Relaxed structures from a DFT study of a regular N atom (as a self-trapping site) near the interface of SiO2 on Si3N4

They can include metastable forms and reference structures, such as a clean host or a free molecule. Learned potentials proposed many of the starting structures, and made any amorphous part.

A periodic cell (H22N162O150Si194, charge -2), relaxed in HSE06:
528
Lattice="11.3 11.3 0 -11.3 11.3 0 0.0291 0.0511 25.4063" pbc="T T T"
O -4.991 10.151 0.117
O 6.307 10.151 0.136
Si -4.426 8.632 0.229
Si 6.865 8.629 0.243
Si -8.079 9.733 0.293
Si 3.222 9.733 0.311
O -0.797 10.593 0.326
O 10.481 10.6 0.335
O -2.282 17.205 0.349
N 1.795 17.785 0.348
O -2.276 5.908 0.356
N 1.797 6.477 0.358
N -0.578 7.875 0.441
N -0.58 19.178 0.428
Si -1.671 2.265 0.706
Si -1.659 13.561 0.701
O 5.005 5.921 0.783
N -7.103 8.37 0.787
N 4.198 8.373 0.812
O 5.005 17.222 0.768
O -0.222 2.966 0.937
N 1.684 9.273 0.881
O -0.209 14.259 0.938
N 1.679 20.579 0.865
Si 1.144 2.039 1.066
N -7.514 11.154 1.056
N 3.786 11.151 1.084
Si 1.163 13.339 1.06
Si -5.163 16.097 1.078
Si 6.141 16.106 1.079
N -3.002 3.111 1.298
Si 3.483 3.836 1.33
Si -5.785 10.912 1.266
Si 5.517 10.92 1.283
N -2.99 14.405 1.299
Si 3.484 15.155 1.332
Si -1.287 6.621 1.426
Si -1.288 17.926 1.405
N -5.016 12.336 1.612
N 6.272 12.35 1.616
O -8.746 13.85 1.665
O 2.563 13.862 1.674
N -6.202 14.814 1.709
N 5.094 14.826 1.716
N -4.659 7.972 1.805
N 6.625 7.966 1.823
N -2.024 12.181 1.826
N 9.261 12.188 1.842
Si -0.666 11.139 1.886
Si 10.616 11.143 1.897
N -0.09 5.515 2.011
Si 1.529 6.135 1.982
N -0.091 16.824 1.997
Si 1.528 17.456 1.975
Si -3.515 12.903 2.081
Si 7.774 12.915 2.086
N 0.664 0.903 2.217
N 0.695 12.192 2.205
N 2.721 4.962 2.344
N 2.721 16.285 2.342
N -4.183 5.295 2.421
Si -6.26 8.409 2.353
Si 5.037 8.423 2.379
N -4.182 16.586 2.421
Si 1.316 9.2 2.583
Si 1.309 20.511 2.569
Si -5.776 13.457 2.709
Si 5.52 13.471 2.719
Si -3.264 3.911 2.814
N -6.105 10.053 2.768
N 5.213 10.065 2.795
Si -3.257 15.2 2.814
N -2.146 7.106 2.904
N -0.303 9.784 2.853
Si -7.549 11.031 2.855
Si 3.766 11.034 2.884
N -2.153 18.429 2.877
H -1.026 20.363 2.938
N -0.316 21.08 2.85
Si -3.901 6.938 2.955
H -1.017 9.074 2.974
Si -3.906 18.226 2.95
N 1.482 7.549 3.081
N 1.477 18.863 3.075
N -4.222 13.85 3.409
N 7.07 13.863 3.411
H 3.671 18.112 3.38
Si -0.326 4.631 3.473
H 3.593 6.926 3.467
N -8.925 10.215 3.482
N 2.4 10.192 3.509
Si -0.314 15.94 3.457
N -6.873 7.431 3.622
N -7.01 12.584 3.582
N 4.316 12.579 3.628
N 0.869 3.431 3.734
N -1.816 3.864 3.747
N 4.399 7.489 3.681
N 0.882 14.742 3.729
N -1.798 15.164 3.741
Si 0.702 1.702 3.842
Si 0.73 13.01 3.82
Si 2.377 4.232 3.857
Si 2.383 15.56 3.858
H -1.538 13.226 4.125
H -1.586 1.829 4.167
N -0.811 12.596 4.426
N -0.817 1.264 4.489
Si -1.646 18.049 4.516
N -0.144 6.007 4.646
Si -1.664 6.717 4.564
N -4.465 7.372 4.559
N 6.806 7.386 4.562
N -0.142 17.323 4.627
N 2.414 5.665 4.727
Si 1.34 6.916 4.731
N 2.407 16.981 4.741
Si 1.346 18.242 4.734
N -9.338 12.449 4.887
N 1.979 12.452 4.888
N 3.415 3.509 5.012
N 3.427 14.838 4.993
Si -6.056 7.168 5.121
Si -9.386 10.727 5.104
Si 1.916 10.729 5.099
Si -7.765 13.141 5.091
Si 3.537 13.178 5.109
N -2.867 16.887 5.07
N -2.859 5.566 5.161
Si 5.23 7.192 5.155
H -3.85 13.8 5.221
H 7.387 13.793 5.216
H -5.72 10.843 5.306
Si -2.272 4.027 5.475
Si -2.248 15.378 5.464
N 0.358 10.424 5.666
N 0.371 21.688 5.718
N -2.041 7.793 5.842
Si -0.975 11.617 5.757
Si 10.346 11.596 5.842
N -2.055 19.106 5.815
Si -3.524 18.166 5.903
Si 3.301 4.981 5.964
N 4.866 5.648 6.008
Si -3.545 6.872 5.972
N 8.048 14.023 5.963
N -3.201 14.076 5.963
Si 3.313 16.306 5.972
N 4.868 16.956 6.011
N 1.861 7.698 6.208
N -8.157 10.166 6.157
N 3.082 10.151 6.242
N -2.32 10.689 6.231
N 1.83 19.023 6.219
N 8.937 10.705 6.282
H -0.389 4.92 6.354
N -6.293 8.298 6.395
H 5.554 10.666 6.43
H -0.476 16.418 6.409
N 5.053 8.264 6.541
Si -6.624 10.969 6.458
N -1.066 4.219 6.627
N -6.997 12.707 6.58
N 4.189 12.846 6.681
N -1.142 15.709 6.685
Si 3.352 8.525 6.795
Si -7.959 8.566 6.767
Si -2.009 9.089 6.889
Si -2.014 20.398 6.885
Si 4.287 11.145 6.976
N -0.548 12.171 7.296
N -0.494 0.807 7.375
N 2.259 5.165 7.356
N -4.354 6.646 7.402
Si 0.364 10.653 7.377
Si -5.512 16.542 7.427
N 2.288 16.493 7.377
N -4.308 17.847 7.373
Si 0.405 21.883 7.449
Si 5.815 16.658 7.451
Si -3.787 13.831 7.555
Si 7.461 13.809 7.558
Si 1.83 6.789 7.739
N -3.562 9.228 7.719
N 7.669 9.168 7.699
Si 7.969 10.903 7.736
Si -3.235 10.951 7.706
N -5.24 14.816 7.664
N 6.07 14.877 7.671
Si 6.32 8.13 7.833
Si -5.196 8.633 7.818
Si 1.835 18.12 7.754
N -0.522 9.296 7.942
N -6.04 10.271 7.892
N -4.376 12.236 7.855
N 6.784 12.179 7.917
N -0.589 20.54 7.945
Si -6.621 13.716 8
N 1.633 11.527 8.148
Si 4.695 13.879 8.093
Si -0.986 3.712 8.224
N 0.64 3.078 8.296
N 3.167 7.691 8.32
N -9.619 11.386 8.279
N 0.592 14.486 8.252
Si -1.031 15.144 8.258
N 3.18 19.024 8.306
Si 0.536 12.821 8.401
Si 0.608 1.403 8.52
N -2.361 2.687 8.486
N -2.333 14.058 8.517
Si 1.988 4.029 8.606
Si 1.968 15.386 8.631
N 4.212 10.854 8.7
N 4.901 5.545 8.834
N -7.977 14.386 8.812
N 0.592 6.96 8.939
N 3.26 14.385 8.875
N 4.867 16.849 8.852
N 0.56 18.208 8.937
Si -5.573 11.458 9.013
N 8.848 11.141 9.184
N -2.386 11.198 9.19
Si 5.66 11.682 9.237
Si 0.246 8.61 9.291
Si 0.121 19.841 9.326
Si -6.981 7.046 9.439
Si 4.306 7.014 9.428
N 5.62 8.148 9.45
Si 2.594 10.98 9.434
N -5.693 8.165 9.502
N -6.389 12.834 9.499
N -1.022 4.803 9.55
Si -8.614 10.73 9.602
Si 9.392 12.738 9.575
Si -1.885 12.793 9.595
H -6.094 16.235 9.58
N -1.096 16.184 9.623
H 5.253 16.293 9.605
N 5.092 13.168 9.713
H -1.944 5.026 9.894
N 1.697 9.556 9.864
N 1.5 20.738 9.894
N -0.271 1.236 10.002
N -0.196 12.609 9.971
N 1.748 4.827 10.129
Si 0.276 5.715 10.173
N 1.712 16.123 10.177
Si 0.25 17.032 10.225
N -4.828 10.646 10.307
N 6.446 10.649 10.305
Si -7.795 13.517 10.346
H -1.831 15.935 10.268
Si 3.561 13.605 10.41
Si -3.263 11.194 10.654
Si 8.037 11.167 10.674
N 2.414 12.294 10.678
Si 5.864 9.134 10.834
N -9.07 12.488 10.803
N -0.387 8.675 10.886
Si -5.464 9.154 10.864
N -0.554 19.879 10.918
N 3.884 6.494 11.021
H -2.487 7.024 11.015
N -2.862 12.9 10.983
N 8.401 12.862 10.967
N 3.842 17.815 11.037
H -2.598 18.14 11.218
Si 2.972 4.997 11.306
Si 2.935 16.339 11.349
Si 0.626 0.913 11.402
Si 0.657 12.161 11.362
Si 1.177 9.205 11.456
Si 1.024 20.467 11.486
N -7.529 14.773 11.618
Si -1.313 7.518 11.749
N 3.667 14.782 11.708
N -0.113 6.235 11.81
Si -1.396 18.717 11.833
O -4.272 8.745 11.944
O 7.039 8.736 11.924
N 4.47 9.161 11.911
N -0.139 17.485 11.886
N -6.829 9.153 11.982
N -2.61 10.764 12.219
N 8.686 10.756 12.237
Si -7.58 7.647 12.328
Si 3.767 7.624 12.306
N -10.429 10.657 12.275
N 0.945 10.671 12.267
N 2.044 8.004 12.391
N 1.98 19.306 12.426
Si -2.225 12.463 12.484
Si 9.046 12.476 12.482
N -0.577 1.609 12.617
N -0.516 12.88 12.595
O 2.262 5.394 12.736
O 2.249 16.71 12.792
Si 1.173 6.585 12.901
O -5.68 16.038 12.941
O 5.591 16.04 12.949
Si -3.878 9.947 12.989
Si 7.427 9.934 12.998
N 6.072 11.053 13.04
Si 1.146 17.888 12.959
N -5.228 11.063 13.057
Si -6.763 14.82 13.2
Si 4.511 14.838 13.249
N -1.682 8.138 13.305
Si -6.708 10.238 13.336
Si 4.602 10.227 13.309
N -1.704 19.411 13.372
H -1.132 8.969 13.488
O -8.075 11.086 13.548
O 3.253 11.102 13.524
H -1.132 20.234 13.522
O -5.874 13.55 13.601
O 5.377 13.534 13.593
O -3.253 12.932 13.678
O 8.006 12.944 13.67
N -6.678 7.045 13.781
N 4.649 7.045 13.756
Si -9.648 10.73 13.776
Si 1.69 10.731 13.788
Si -5.317 5.973 13.92
O -3.866 6.756 13.899
Si -5.305 17.252 13.931
O -3.865 18.05 13.949
Si -4.787 12.444 13.96
Si 6.483 12.444 13.951
Si 0.081 1.886 14.133
Si 0.111 13.166 14.129
O 1.146 3.092 14.197
O 1.175 14.371 14.198
O 0.86 6.849 14.489
Si -2.893 7.942 14.499
O 0.841 18.146 14.548
O 3.579 3.712 14.557
N -3.714 9.45 14.643
O -10.394 11.876 14.613
O 0.925 11.855 14.626
O 3.586 15.031 14.619
Si -2.909 19.246 14.557
O 1.49 9.409 14.666
N 7.557 9.448 14.654
O 1.438 20.728 14.693
N 4.838 9.539 14.899
N -6.444 9.554 14.926
O -1.062 2.172 15.221
Si 4.511 7.913 15.24
O -1.045 13.447 15.203
O -5.11 5.168 15.328
Si -6.792 7.929 15.257
O -5.134 16.451 15.343
Si 2.236 3.282 15.385
Si 1.526 8 15.434
Si 2.233 14.588 15.415
O -4.891 11.838 15.481
O 6.368 11.835 15.47
Si 1.511 19.323 15.458
Si -4.997 10.196 15.622
Si 6.272 10.197 15.621
O 3.044 7.627 15.828
O 3.035 18.972 15.85
O -2.19 7.747 15.945
O -2.227 19.087 16.015
O -8.881 13.175 16.232
O 5.616 7.397 16.341
O 2.412 13.177 16.253
O 1.533 4.357 16.445
O -5.685 7.401 16.354
O 1.511 15.662 16.451
Si -4.976 5.976 16.713
Si -4.988 17.268 16.722
Si -1.054 1.986 16.81
O -0.802 5.782 16.831
Si -1.059 13.279 16.798
O -0.826 17.091 16.844
O 0.822 8.223 16.868
O 0.805 19.526 16.894
Si -2.005 6.785 17.222
O -5.104 9.971 17.243
O 6.152 9.967 17.237
O -2.546 12.837 17.171
O 8.759 12.838 17.182
O 0.09 0.96 17.279
O -3.483 6.102 17.338
O 0.085 12.259 17.283
Si -2.024 18.089 17.26
Si 0.218 4.658 17.388
Si -9.603 12.192 17.354
Si 1.691 12.189 17.37
Si 0.195 15.964 17.391
O -3.497 17.392 17.354
O -9.337 10.569 17.483
O 1.968 10.566 17.477
O -0.73 14.661 17.528
O -0.71 3.359 17.552
O -5.84 16.43 17.769
O 5.474 16.424 17.751
Si 1.224 9.236 18.081
Si 1.215 20.545 18.094
O -6.6 14.085 18.392
O 4.688 14.088 18.384
O -1.64 7.507 18.645
Si -5.446 10.768 18.611
Si 5.839 10.766 18.614
Si -3.319 13.088 18.553
Si 7.976 13.082 18.558
O 7.279 14.543 18.597
O -4.012 14.553 18.594
O -0.197 9.683 18.724
O -4.458 12.008 18.733
O 6.84 11.996 18.72
O -9.021 12.861 18.716
O 2.269 12.856 18.733
Si -5.488 15.208 18.745
Si 5.807 15.206 18.736
O -1.653 18.796 18.687
O -0.207 20.985 18.745
O -6.905 11.454 18.755
O 4.386 11.458 18.764
O 0.607 5.093 18.883
O 0.587 16.384 18.887
Si -7.463 12.931 19.129
Si 3.831 12.936 19.133
O 2.102 8.391 19.183
O 2.1 19.7 19.189
Si -1.316 8.837 19.533
Si -1.324 20.138 19.555
O -2.24 12.8 19.713
O 9.047 12.797 19.723
O -2.728 9.577 19.766
O 8.563 9.579 19.78
O -5.253 9.836 19.93
O 6.038 9.834 19.931
O 3.841 6.558 20.21
O -5.545 15.917 20.189
O 5.746 15.918 20.177
O 3.841 17.864 20.208
Si 0.741 4.963 20.483
Si 2.507 7.464 20.47
Si 0.74 16.265 20.485
Si 2.507 18.768 20.468
O 1.841 3.802 20.717
O -7.386 13.393 20.675
O 3.922 13.403 20.675
O 1.846 15.109 20.714
Si -3.917 9.837 20.85
O 1.317 6.432 20.912
Si 7.37 9.841 20.858
O 1.316 17.734 20.906
O -0.694 8.741 21.043
Si 4.842 5.607 21.082
Si 4.845 16.912 21.076
O -0.706 20.041 21.064
Si -2.318 12.283 21.242
O -0.645 4.539 21.27
Si 8.967 12.287 21.253
O -0.642 15.838 21.275
Si 3.13 3.233 21.506
O -3.619 11.316 21.495
O 7.665 11.321 21.503
Si 3.136 14.543 21.505
O -1.048 11.355 21.602
O 10.236 11.359 21.614
O 2.873 8.443 21.719
O 2.872 19.75 21.713
O -2.335 2.404 22.04
O 3.992 4.532 21.953
O -5.497 6.531 21.968
O 5.789 6.531 21.981
O -4.018 8.7 21.997
O 7.263 8.706 22.008
O -2.326 13.697 22.035
O 3.997 15.841 21.953
Si -0.454 9.948 22.131
Si -0.465 21.255 22.142
O 1.125 10.249 22.357
O -10.185 10.257 22.357
Si -1.254 3.553 22.451
Si -1.252 14.85 22.452
O -8.642 13.763 22.819
O 2.662 13.769 22.813
Si -4.48 7.398 22.868
Si 6.806 7.401 22.878
O -0.009 2.69 22.984
Si -9.117 9.201 22.957
Si 2.189 9.195 22.968
O -0.007 13.992 22.993
O -3.202 6.483 23.27
O -3.214 17.785 23.272
O -1.152 9.461 23.497
O -1.168 20.773 23.507
Si 1.405 2.946 23.686
O -1.963 4.336 23.678
Si 1.411 14.253 23.682
O -1.973 15.634 23.672
O 1.453 15.931 23.743
O 1.451 4.624 23.752
O 1.276 8.144 23.803
O 1.27 19.446 23.787
O 3.671 6.549 24.014
O -8.085 9.828 24.045
O 3.673 17.847 23.999
O 3.219 9.825 24.061
Si -2.956 5.368 24.436
N -5.184 7.789 24.375
N 6.107 7.79 24.39
Si -2.965 16.665 24.431
Si 2.536 5.509 24.593
Si 2.535 16.816 24.586
H -1.755 13.138 24.732
H 9.533 13.131 24.74
O 1.486 1.892 24.91
O 1.507 13.199 24.906
O -4.366 4.769 25.013
O -4.371 16.064 25.013
Si -6.59 7.169 25.12
Si 4.704 7.168 25.139
Si -1.333 9.272 25.09
Si -1.345 20.579 25.098
O 3.351 4.242 25.187
O 3.342 15.547 25.188
O -2.856 8.892 25.322
O 8.437 8.883 25.345
Si 1.077 7.994 25.398
Si 1.075 19.301 25.382
